We ran rev-vdW-DF2 on Ti(CH₃)(NH₂)Cl₃(a) → Ti(CH₃)Cl₃(a) + NH₂(a), TiN(100), N/Ti termination and found that its Ti-N distance in the transition state (breaking bond) is 3.01 Å, its magnitude of the transition state's imaginary frequency (rigid slab) is 170 cm-1, its net Bader charge on the adsorbate in the transition state is -1.16 e and its zero-point correction to the forward barrier is -0.02 eV. When the reaction Ti(N(CH3)2)2(Cp)* → Ti(N(CH3)2)(Cp)* + N(CH3)2* on Si-terminated C49-TiSi2(021) (axes a < c < b) is calculated with rev-vdW-DF2 (remark: the saddle has no imaginary mode on a rigid slab), the Ti-N distance in the transition state (breaking bond) is 2.63 Å, the net Bader charge on the adsorbate in the transition state is -0.46 e and the zero-point correction to the forward barrier is -0.02 eV. When the reaction Ti(N(CH3)2)Cl* → TiCl* + N(CH3)2* on Al-terminated γ-TiAl(110) is calculated with rev-vdW-DF2, the Ti-N distance in the transition state (breaking bond) is 2.88 Å, the magnitude of the transition state's imaginary frequency (rigid slab) is 118 cm-1, the net Bader charge on the adsorbate in the transition state is -0.76 e and the zero-point correction to the forward barrier is -0.04 eV.